With r2SCAN+rVV10, we obtain for the reaction Al(CH3)3(g) → Al(CH3)2* + CH3* (dissociative adsorption; Al(CH3)2 goes to the P atom and CH3 to the Ga atom) at the two atoms of one dimer (bare Ga and bare P) on clean GaP(001)-2×4 with mixed dimers (2.36 nm² cell) (remark: not checked against measurements) a precursor-state adsorption energy before reaction (negative = bound) of -1.40 eV and an overall reaction energy, from the separated reactants to the product of -1.36 eV.
Calculations on the ligand transfer F* + Ga(CH3)3 → CH3* + GaF(CH3)2, which hands CH3 to a top Al atom (originally bonded to 2 O and 2 F) on fluorinated α-Al2O3(0001) with 10.2 F/nm² (1.37 nm^2 surface supercell) with rev-vdW-DF2//r2SCAN+rVV10 (remark: not checked against measurements; a ligand has nearly transferred in the adsorbed state; the starting site has a lower form) yield an adsorption energy of the unreacted molecule (negative = exothermic) of -0.83 eV.
With RPBE//r2SCAN+rVV10, we obtain for the reaction NH3(g) + CH3* → NH2* + CH4(g) (exchange with a surface group; the molecule's H atom bonds to the surface group's C atom, and the rest of the molecule stays on the surface) at a surface In atom on otherwise clean InN(10-10) surface (co-adsorbed H on an adjacent N, slab supercell with 1.61 nm² surface area per side) (remark: not checked against measurements) a precursor-state adsorption energy before reaction (negative = bound) of -0.89 eV, a reaction energy after desorption of the gaseous product, relative to the separated reactants of -0.57 eV and a reaction energy from separated reactants to adsorbed products, before desorption of -0.16 eV.
With r2SCAN+rVV10, we obtain for the ligand transfer F* + BCl3 → Cl* + BFCl2, which hands Cl to a top Al atom (originally bonded to 5 F) on amorphous AlF3 (1.39 nm² cell) (remark: not checked against measurements; one site of one small amorphous model) an adsorption energy of the unreacted molecule (negative = exothermic) of -0.72 eV, a ΔE_r from isolated reactants to desorbed products of -0.28 eV, a reaction energy from the separated reactants to the adsorbed products, before desorption of -0.98 eV and an energy to desorb the gaseous product of 0.70 eV.
Calculations on the reaction N-H* + LaCp3 → N-La(C5H5)2* + CpH (first ligand exchange) on (0001) surface of β-Si3N4 covered with NH2 (6.0 nm⁻²) and NH (6.0 nm⁻²) (slab area 1.50 nm² per cell) with HSE06-D3(BJ)//r2SCAN+rVV10 with a ωB97M-V cluster correction (remark: not checked against measurements) yield an energy of adsorption of the unreacted species (exothermic taken as negative) of -1.33 eV, a ΔE from infinitely separated reactants to infinitely separated products of 0.53 eV, a reaction energy from isolated reactants to adsorbed products (before desorption) of 0.00 eV and an energy of desorption of the volatile reaction product of 0.53 eV.
Calculations on the reaction O-SbCl2* + Se(SiMe3)2 → O-SbCl(Se(SiMe3))* + SiMe3Cl (ligand swap with a co-reactant; following O-H* + SbCl3 → O-SbCl2* + HCl; the grafted Sb is bonded to one O of the surface) on SiO2(101) surface (α-cristobalite) bearing 4.9 OH/nm² as single silanols (periodic surface cell, 1.63 nm²) with ωB97M-V//r2SCAN+rVV10 (remark: not checked against measurements) yield a precursor-state adsorption energy before reaction (negative = bound) of -1.07 eV, a reaction energy after desorption of the gaseous product, relative to the separated reactants of -0.68 eV, a reaction energy from separated reactants to adsorbed products, before desorption of -0.87 eV and a desorption energy of the volatile product of 0.19 eV.
Calculations on the ligand transfer F* + SOCl2 → Cl* + SOFCl, which hands Cl to a top In atom (originally bonded to 3 O and 3 F) on fluorinated bixbyite In2O3(111), with 3.4 F per nm² (1.78 nm² cell) with r2SCAN+rVV10 (remark: not checked against measurements; the reagent may bind far more strongly at the surface's O) yield an adsorption energy of the unreacted molecule (negative = exothermic) of -0.99 eV.
With HSE06-D3(BJ)//r2SCAN+rVV10, we obtain for the reaction Si3H8(g) + H* → SiH3* + Si2H6(g) (exchange with a surface group; the two bonds swap partners) at a surface Sn atom next to Ge on hydrogen-passivated germanium (001) surface with 2×1 periodicity (periodic surface cell, 2.56 nm²) (remark: not checked against measurements) a precursor-state adsorption energy before reaction (negative = bound) of -0.67 eV, a reaction energy after desorption of the gaseous product, relative to the separated reactants of -0.48 eV, a reaction energy from separated reactants to adsorbed products, before desorption of -0.91 eV and a desorption energy of the volatile product of 0.43 eV.
Calculations on the etch step (*Si)3CH + HCl(g) → (*Si)3CCl + H2(g) (HCl replacing H) on 4H-SiC(000-1), with one H on each top C atom (0.98 nm² cell) with HSE06-D3(BJ)//r2SCAN+rVV10 (remark: not checked against measurements; on the hexagonally stacked one of this polytype's two terraces) yield an adsorption energy of the pre-reaction complex (negative if exothermic) of -0.22 eV, a relative energy of the separated products (separated reactants = 0) of 0.70 eV, a reaction energy from separated reactants to adsorbed products of 0.63 eV and an E_des of the gaseous product of 0.08 eV.
Calculations on the etch step CF4(g) → CF3 (near the surface, with no covalent bond to it) + F (on 3 Co) (CF4 breaking its C-F bond) on clean Co(0001) (0.84 nm^2 surface supercell) with rev-vdW-DF2//r2SCAN+rVV10 (remark: not checked against measurements) yield an adsorption energy of the unreacted molecule (negative = exothermic) of -0.13 eV and a reaction energy ΔE_r from the isolated reactants to the product of 1.28 eV.
With HSE06-D3(BJ)//r2SCAN+rVV10, we obtain for the reaction B(C2H5)3(g) + H* → B(C2H5)2* + C2H6(g) (exchange with a surface group; the molecule's C atom bonds to the surface group's H atom, and the rest of the molecule stays on the surface) at a surface N adatom on H-covered AlN(0001)-2×2 with N adatoms (slab area 1.00 nm² per cell) (remark: not checked against measurements; includes a rearrangement of the surface) an energy of adsorption of the unreacted species (exothermic taken as negative) of -1.56 eV.
With HSE06-D3(BJ)//r2SCAN+rVV10 with a ωB97M-V cluster correction, we obtain for the reaction SbH3(g) → SbH2* + H* (dissociative adsorption) at the two atoms of one dimer (bare Ge and bare Ge) on Ge(001)-(2×1):Cl surface, apart from the reacting sites (periodic surface cell, 2.56 nm²) (remark: not checked against measurements) a precursor-state adsorption energy before reaction (negative = bound) of -1.41 eV and an overall reaction energy, from the separated reactants to the product of -2.28 eV.
Calculations on the etch step (*Si)2SiF2 + Br2(g) → (*Si)SiBrF2 + *SiBr (Br2 breaking the Si-Si back bond; once the site has reacted with 1 F2) on silicon (100) surface in the 2×1 reconstruction with one fluorine atom at each end of every dimer (supercell cross-section 1.18 nm²) with HSE06-D3(BJ)//r2SCAN+rVV10 (remark: not checked against measurements) yield an adsorption energy of the pre-reaction complex (negative if exothermic) of -0.28 eV, an energy of the product state with respect to the non-interacting reactants of -1.45 eV and a reaction energy at the most favourable site found (product relative to separated reactants) of -1.50 eV.
Calculations on the reaction O-H* + SiMe3(NHSiMe3) → O-SiMe3* + SiMe3(NH2) (first ligand exchange) on hydroxylated monoclinic HfO2(-111), with 2.3 terminal OH and 2.3 bridging OH per nm² (1.31 nm² cell) with HSE06-D3(BJ)//r2SCAN+rVV10 (remark: not checked against measurements; a more strongly bound state lies off this path) yield a precursor-state adsorption energy before reaction (negative = bound) of -1.33 eV.
Calculations on the etch step *W + *OH + HBr(g) → *W-Br + H2O(g) (HBr turning OH into H2O; once the site has reacted with 1 HBr) on clean (001) facet of m-WO3 (1.08 nm^2 surface supercell) with rev-vdW-DF2//r2SCAN+rVV10 (remark: not checked against measurements) yield an adsorption energy of the unreacted molecule (negative = exothermic) of -0.50 eV, a ΔE_r from isolated reactants to desorbed products of 0.38 eV and a reaction energy from the separated reactants to the adsorbed products, before desorption of -0.64 eV.
Calculations on the etch step (*NH)(*O)SiF2 + HF(g) → (*NH)SiF3 + *OH (HF breaking the Si-O back bond; once the site has reacted with 1 HF) on amorphous Si2N2O with 1.7 × 10¹⁴ NH2/cm², 3.4 × 10¹⁴ OH/cm² and 3.4 × 10¹⁴ NH/cm² (reactive Si, pre-reaction bond lengths F 1.58, F 1.60, O 1.62, N 1.68 Å, 1.62 Å bond broken, 1.18 nm² supercell) with HSE06-D3(BJ)//r2SCAN+rVV10 (remark: not checked against measurements; one patch of a glass that a learned potential made; one site of one small amorphous model; the surface is metastable, as it has a lower form) yield an adsorption energy of the pre-reaction complex (negative if exothermic) of -0.96 eV and a reaction energy at the most favourable site found (product relative to separated reactants) of -0.67 eV.
With HSE06-D3(BJ)//r2SCAN+rVV10, we obtain for the etch step (*Si)Ge(OH)3 + H2O(g) → *SiH + Ge(OH)4(g) (H2O breaking the last Ge-Si back bond; once the site has reacted with 2 H2O) on Si0.5Ge0.5(100)-(2×1), with one H on each dimer atom (at the Ge that starts bonded to O at 1.78, O at 1.79, O at 1.80 and Si at 2.39 Å, whose 2.39 Å bond breaks, 1.22 nm² cell) (remark: not checked against measurements; one random arrangement of the alloy) an adsorption energy of the pre-reaction complex (negative if exothermic) of -0.44 eV.
With HSE06-D3(BJ)//r2SCAN+rVV10, we obtain for the reaction Ga(CH3)3(g) → Ga(CH3)2* + CH3* (dissociative adsorption; Ga(CH3)2 goes to the N atom and CH3 to the Ga atom) at two bonded surface atoms (bare Ga and bare N) on clean (110) face of GaAs (periodic surface cell, 1.35 nm²) (remark: not checked against measurements; the adsorbed state is at another site) a precursor-state adsorption energy before reaction (negative = bound) of -1.12 eV.
Calculations on the etch step CH3F(g) → CH3 (on 1 As) + F (on 1 Ga) (CH3F breaking its C-F bond) on bare In0.5Ga0.5As(110) (1.46 nm² cell) with rev-vdW-DF2//r2SCAN+rVV10 (remark: not checked against measurements; the alloy is an ordered stand-in) yield an adsorption energy of the pre-reaction complex (negative if exothermic) of -0.36 eV and an energy of the product state with respect to the non-interacting reactants of -1.36 eV.
Calculations on the reaction N2H4(g) + CH3* → N2H3* + CH4(g) (exchange with a surface group; the molecule's H atom bonds to the surface group's C atom, and the rest of the molecule stays on the surface) at a surface Ga atom on otherwise clean GaN(10-10) surface (co-adsorbed H on an adjacent N, slab supercell with 1.32 nm² surface area per side) with r2SCAN+rVV10 (remark: not checked against measurements) yield a precursor-state adsorption energy before reaction (negative = bound) of -2.18 eV, a reaction energy after desorption of the gaseous product, relative to the separated reactants of -0.71 eV, a reaction energy from separated reactants to adsorbed products, before desorption of -0.99 eV and a desorption energy of the volatile product of 0.27 eV.
With ωB97M-V//r2SCAN+rVV10, we obtain for the ligand transfer F* + TiCl4 → Cl* + TiFCl3, which hands Cl to the added Zn atom (originally bonded to 5 F) on ZnF2(110) carrying one additional ZnF2 formula unit (1.65 nm^2 surface supercell) (remark: not checked against measurements) an adsorption energy of the unreacted molecule (negative = exothermic) of -1.68 eV, a reaction energy from the separated reactants to the adsorbed products, before desorption of -1.29 eV and an energy of the separated products relative to the separated reactants, in the most stable surface configuration found of -0.66 eV.
With HSE06-D3(BJ)//r2SCAN+rVV10, we obtain for the etch step (*C)2CF2 + H(g) → (*C)CHF2 + *C• (H• breaking the C-C back bond; once the site has reacted with 1 F2) on diamond(100)-(2×1), with one F on each dimer atom (1.01 nm² cell) (remark: not checked against measurements) an adsorption energy of the unreacted molecule (negative = exothermic) of -0.02 eV, a reaction energy ΔE_r from the isolated reactants to the product of -2.15 eV and a reaction energy relative to the separated reactants, at the most favorable site found of -2.83 eV.
With RPBE//r2SCAN+rVV10, we obtain for the ligand transfer F* + SiHCl(CH3)2 → H* + SiFCl(CH3)2, which hands H to a top Zr atom (originally bonded to 5 F and 3 O) on fluorinated m-ZrO2(-111) with 18.0 F/nm² (1.33 nm^2 surface supercell) (remark: not checked against measurements; the starting site has a lower form; the surface is metastable, as it has a lower form) an adsorption energy of the unreacted molecule (negative = exothermic) of 0.42 eV, a reaction energy from the separated reactants to the adsorbed products, before desorption of 1.04 eV and an energy of the separated products relative to the separated reactants, in the most stable surface configuration found of 0.04 eV.
Calculations on the reaction WCl5 → WCl4* + Cl* (dissociative adsorption) on bare Ag(111) (1.15 nm² cell) with rev-vdW-DF2//r2SCAN+rVV10 (remark: not checked against measurements) yield a precursor-state adsorption energy before reaction (negative = bound) of -1.25 eV, an overall reaction energy, from the separated reactants to the product of -1.07 eV and a reaction energy relative to the separated reactants, product at the best site found of -1.10 eV.
With RPBE//r2SCAN+rVV10, we obtain for the ligand transfer F* + SiHCl(CH3)2 → H* + SiFCl(CH3)2, which hands H to a top Li atom (originally bonded to 5 F) on LiF (100) (1.18 nm^2 surface supercell) (remark: not checked against measurements) an adsorption energy of the unreacted molecule (negative = exothermic) of 0.24 eV and an energy of the separated products relative to the separated reactants, in the most stable surface configuration found of 1.15 eV.
With RPBE//r2SCAN+rVV10, we obtain for the ligand transfer O* + PCl3 → O-PCl2* + Cl*, which hands Cl to a top Mg atom (originally bonded to 5 O) on bare MgO(100) (1.41 nm² cell) (remark: not checked against measurements) an adsorption energy of the unreacted molecule (negative = exothermic) of -0.45 eV and a reaction energy ΔE_r from the isolated reactants to the product of 0.00 eV.
Calculations on the etch step HBr(g) → Br (on 1 Ti) + H (on 1 O), with the surface's Ti-F formed (HBr splitting its H-Br bond, starting over Ti and O) on fluorinated anatase TiO2(001) (F_term = 4.7 nm⁻²) (1.28 nm^2 surface supercell) with r2SCAN+rVV10 (remark: not checked against measurements) yield an adsorption energy of the unreacted molecule (negative = exothermic) of -0.30 eV and a reaction energy ΔE_r from the isolated reactants to the product of -0.85 eV.
Calculations on the reaction NH3(g) + CH3* → NH2* + CH4(g) (exchange with a surface group; the molecule's H atom bonds to the surface group's C atom, and the rest of the molecule stays on the surface) at a surface B atom next to N on otherwise clean GaN(10-10) (a neighbouring N bears H, 1.32 nm² cell) with r2SCAN+rVV10 (remark: not checked against measurements) yield a precursor-state adsorption energy before reaction (negative = bound) of -1.68 eV, a reaction energy after desorption of the gaseous product, relative to the separated reactants of -0.72 eV, a reaction energy from separated reactants to adsorbed products, before desorption of -1.01 eV and a desorption energy of the volatile product of 0.30 eV.
With HSE06-D3(BJ)//r2SCAN+rVV10, we obtain for the reaction HCl(g) → Cl* + H* (dissociative adsorption) at two atoms of one trimer (bare As and bare As) on bare InAs(111)B-(2×2) (periodic surface cell, 1.92 nm²) (remark: not checked against measurements) a precursor-state adsorption energy before reaction (negative = bound) of -0.36 eV, an overall reaction energy, from the separated reactants to the product of 0.94 eV and a reaction energy relative to the separated reactants, product at the best site found of 0.96 eV.
With rev-vdW-DF2//r2SCAN+rVV10, we obtain for the reaction H2O → OH* + H* (dissociative adsorption) on GaAs(110) surface without adsorbates (periodic surface cell, 1.35 nm²) (remark: not checked against measurements) a precursor-state adsorption energy before reaction (negative = bound) of -0.80 eV, an overall reaction energy, from the separated reactants to the product of 0.08 eV and a reaction energy relative to the separated reactants, product at the best site found of -0.35 eV.
With r2SCAN+rVV10, we obtain for the ligand transfer Cl* + Zn(C2H5)2 → C2H5* + ZnCl(C2H5), which hands C2H5 to a top Mg atom (originally bonded to 5 Cl) on MgCl2 (10-14) (1.56 nm^2 surface supercell) (remark: not checked against measurements) an adsorption energy of the unreacted molecule (negative = exothermic) of -0.74 eV, a reaction energy from the separated reactants to the adsorbed products, before desorption of 0.54 eV and an energy of the separated products relative to the separated reactants, in the most stable surface configuration found of 1.05 eV.